Computed values

1. Mg4IrPtAl2 in P-6m2, Zn substituting for Pt, 1 in 4: r²SCAN+SOC energy of substitution 2.37 eV
2. orthorhombic barium metaplumbate: HSE06 calculated width of the largest electronic gap close to E$_F$ 0.519 eV, calculated ε(lowest unoccupied) − ε(highest occupied) 0.519 eV